am-InGaZnO4, O atom (bonded to 2 In and 1 Zn; 3.52 Å from the defect) at an O vacancy with one H 3.5 Å away (charge -1; as H on metal; the missing O was bonded to 3 In and 1 Zn; the metals nearest to the vacant site are Zn at 1.5 Å, Zn at 1.7 Å, Zn at 1.8 Å, Zn at 2.4 Å and Zn at 3.2 Å) by r2SCAN meta-GGA (remark: such values missed their lab check; a learned potential made the glass; metals trap two of the electrons, and in HSE06 such forms are almost never as stable as charge +1; includes a lasting rearrangement of the glass) -> quadrupole coupling C_Q of ¹⁷O 4.72 MHz, field-gradient asymmetry η 0.62
amorphous ternary oxide containing indium and gallium in a mole ratio of 1 to 2, O atom (bonded to 1 In and 2 Ga; 1.64 Å from the defect) at interstitial H (charge +1; as a hydroxyl; nearest metals Ga at 2.2 Å, Ga at 2.4 Å, Ga at 2.5 Å, In at 2.9 Å and Ga at 3.3 Å) by HSE06 on r2SCAN geometries (remark: such values missed their lab check; a learned potential made the glass; the sign means little, as η is near 1) -> quadrupole coupling C_Q of ¹⁷O 3.76 MHz
amorphous ternary oxide containing indium and zinc in a mole ratio of 2 to 1, O atom (bonded to 3 In and 1 Zn; 2.38 Å from the defect) at an O vacancy holding one H (charge -1; as H on metal; the missing O was bonded to 4 In; nearest metals In at 2.0 Å, In at 2.2 Å, In at 2.3 Å, In at 2.6 Å and Zn at 3.5 Å) by HSE06 on r2SCAN geometries (remark: such values missed their lab check; a learned potential made the glass; it may ionize in a larger cell; metals trap two of the electrons, and in HSE06 such forms are almost never as stable as charge +1) -> quadrupole coupling C_Q of ¹⁷O 5.13 MHz
am-Ga2O3, O atom (bonded to 3 Ga; 2.82 Å from the defect) at interstitial H (charge +1; as a hydroxyl; nearest metals Ga at 2.4 Å, Ga at 2.5 Å, Ga at 2.8 Å, Ga at 3.0 Å and Ga at 3.1 Å) by LAK on r2SCAN geometries (remark: such values missed their lab check; a learned potential made the glass; includes a lasting rearrangement of the glass) -> quadrupole coupling C_Q of ¹⁷O 4.94 MHz
amorphous ternary oxide containing gallium and zinc in a mole ratio of 1 to 5, O atom (bonded to 4 Zn; 3.05 Å from the defect) at an O vacancy with one H 2.5 Å away (charge -1; as H on metal; the missing O was bonded to 1 Ga and 3 Zn; the metals nearest to the vacant site are Ga at 1.6 Å, Zn at 1.6 Å, Zn at 1.7 Å, Zn at 2.5 Å and Ga at 3.2 Å) by LAK on r2SCAN geometries (remark: such values missed their lab check; a learned potential made the glass; metals trap two of the electrons, and in HSE06 such forms are almost never as stable as charge +1) -> quadrupole coupling C_Q of ¹⁷O -1.17 MHz
a-InGaZnO (In:Ga:Zn = 5:1:6), O atom (bonded to 2 In and 1 Zn; to 2 In and 2 Zn without the defect; 1.68 Å from the defect) at interstitial H (charge +1; as a hydroxyl; nearest metals Zn at 2.4 Å, In at 2.5 Å, In at 2.6 Å, In at 2.7 Å and In at 3.0 Å) by r2SCAN meta-GGA (remark: such values missed their lab check; a learned potential made the glass; the structure isn't a minimum in HSE06) -> quadrupole coupling C_Q of ¹⁷O 2.47 MHz, field-gradient asymmetry η 0.63
amorphous ternary oxide containing gallium and zinc in a mole ratio of 1 to 2, O atom (bonded to 4 Zn; 3.31 Å from the defect) at interstitial H (charge -1; as a hydroxyl; nearest metals Zn at 2.4 Å, Zn at 2.6 Å, Zn at 2.6 Å, Zn at 2.6 Å and Zn at 2.7 Å) by r2SCAN meta-GGA (remark: such values missed their lab check; a learned potential made the glass; metals trap two of the electrons, and in HSE06 such forms are almost never as stable as charge +1; includes a lasting rearrangement of the glass) -> quadrupole coupling C_Q of ¹⁷O 1.65 MHz, field-gradient asymmetry η 0.33
amorphous ternary oxide containing indium and zinc in a mole ratio of 1 to 1, O atom (bonded to 2 In and 2 Zn; 3.50 Å from the defect) at interstitial H (charge -1; as a hydroxyl; nearest metals Zn at 2.5 Å, Zn at 2.7 Å, In at 2.8 Å, In at 2.8 Å and In at 3.0 Å) by HSE06 on r2SCAN geometries (remark: such values missed their lab check; a learned potential made the glass; it may ionize in a larger cell; metals trap two of the electrons, and in HSE06 such forms are almost never as stable as charge +1) -> quadrupole coupling C_Q of ¹⁷O 4.18 MHz
amorphous Ga-Zn oxide (Ga:Zn = 5:1), O atom (bonded to 3 Ga; to 2 Ga without the defect; 3.24 Å from the defect) at interstitial H (charge +1; as a hydroxyl; nearest metals Ga at 2.5 Å, Ga at 2.6 Å, Ga at 2.6 Å, Ga at 2.7 Å and Ga at 3.3 Å) by r2SCAN meta-GGA (remark: such values missed their lab check; a learned potential made the glass; includes a lasting rearrangement of the glass) -> quadrupole coupling C_Q of ¹⁷O 5.66 MHz, field-gradient asymmetry η 0.30
a-InGaZnO (In:Ga:Zn = 3:1:1), O atom (bonded to 2 In, 1 Ga and 1 Zn; 2.88 Å from the defect) at interstitial H (charge -1; as a hydroxyl; nearest metals Zn at 2.5 Å, Ga at 2.7 Å, In at 2.7 Å, Zn at 2.7 Å and In at 2.9 Å) by LAK on r2SCAN geometries (remark: such values missed their lab check; a learned potential made the glass; it may ionize in a larger cell; metals trap two of the electrons, and in HSE06 such forms are almost never as stable as charge +1) -> quadrupole coupling C_Q of ¹⁷O -2.38 MHz
a-InGaZnO (In:Ga:Zn = 1:4:1), O atom (bonded to 2 In and 1 Ga; 2.61 Å from the defect) at an O vacancy holding two H (charge +2; as one H on metal and a hydroxyl; the missing O was bonded to 3 Ga; nearest metals Ga at 1.5 Å, Zn at 2.9 Å, Ga at 3.0 Å, Ga at 3.0 Å and Ga at 3.0 Å) by r2SCAN meta-GGA (remark: such values missed their lab check; a learned potential made the glass; includes a lasting rearrangement of the glass) -> quadrupole coupling C_Q of ¹⁷O 5.50 MHz, field-gradient asymmetry η 0.73
a-InGaZnO (In:Ga:Zn = 1:2:1), O atom (bonded to 1 In, 1 Ga and 1 Zn; 3.74 Å from the defect) at interstitial H (charge +1; as a hydroxyl; nearest metals Ga at 2.4 Å, Zn at 2.6 Å, Ga at 2.7 Å, Ga at 3.3 Å and In at 3.4 Å) by r2SCAN meta-GGA (remark: such values missed their lab check; a learned potential made the glass) -> quadrupole coupling C_Q of ¹⁷O 4.74 MHz, field-gradient asymmetry η 0.17
amorphous In-Ga oxide (In:Ga = 1:1), O atom (bonded to 3 In and 1 Ga; 2.92 Å from the defect) at interstitial H (charge -1; as H on metal; nearest metals Ga at 1.8 Å, In at 2.1 Å, In at 2.3 Å, In at 3.0 Å and Ga at 3.3 Å) by r2SCAN meta-GGA (remark: such values missed their lab check; a learned potential made the glass; usually not the lowest form at this charge) -> quadrupole coupling C_Q of ¹⁷O 2.04 MHz, field-gradient asymmetry η 0.58
amorphous ternary oxide containing indium and zinc in a mole ratio of 5 to 1, O atom (bonded to 4 In; 2.98 Å from the defect) at an O vacancy (charge 0; the missing O was bonded to 3 In; nearest metals In at 1.8 Å, In at 1.9 Å, In at 2.4 Å, Zn at 3.0 Å and In at 3.8 Å) by r2SCAN meta-GGA (remark: such values missed their lab check; a learned potential made the glass) -> quadrupole coupling C_Q of ¹⁷O 2.42 MHz, field-gradient asymmetry η 0.57
amorphous In-Ga oxide (In:Ga = 2:1), O atom (bonded to 2 In and 2 Ga; 2.85 Å from the defect) at an O vacancy holding two H (charge +2; as one H on metal and a hydroxyl; the missing O was bonded to 2 In and 2 Ga; nearest metals Ga at 1.9 Å, In at 2.2 Å, In at 2.3 Å, Ga at 3.3 Å and Ga at 3.5 Å) by HSE06 on r2SCAN geometries (remark: such values missed their lab check; a learned potential made the glass) -> quadrupole coupling C_Q of ¹⁷O -2.32 MHz
a-InGaZnO (In:Ga:Zn = 2:3:1), O atom (bonded to 1 In and 2 Ga; to 2 In and 2 Ga without the defect; 2.80 Å from the defect) at an O vacancy with one H 2.9 Å away (charge -1; as H on metal; the missing O was bonded to 2 In and 2 Ga; the metals nearest to the vacant site are Zn at 0.9 Å, In at 2.2 Å, In at 2.4 Å, Ga at 2.6 Å and Zn at 3.4 Å) by LAK on r2SCAN geometries (remark: such values missed their lab check; a learned potential made the glass; metals trap two of the electrons, and in HSE06 such forms are almost never as stable as charge +1) -> quadrupole coupling C_Q of ¹⁷O -4.18 MHz